Compound & Case & Theory & Remark & Integral adsorption energy per adsorbate at 0.6 nm⁻² (negative if bound) [eV] & Integral adsorption energy per adsorbate at 1.9 nm⁻² (negative if bound) [eV] & Integral adsorption energy per adsorbate at 2.5 nm⁻² (negative if bound) [eV] & Integral adsorption energy per adsorbate at 3.2 nm⁻² (negative if bound) [eV] \\
\hline
adlayer of cod on Si-terminated PtSi(011) (axes b < a < c) & 1.58 nm² cell, cod: 1,5-cyclooctadiene & RPBE//rev-vdW-DF2 & not checked against measurements & -0.98 & -0.89 & -0.86 & -0.07 \\